Computed values

Formula; Symmetry; Case; Theory; Remark; Energy of substitution [eV]
Ta2CSb2; R-3m; tantalum-site zirconium, 1 out of 14; PET-OMat-S (machine-learned potential); doubtful: it includes the strain energy of another functional's geometry; -0.73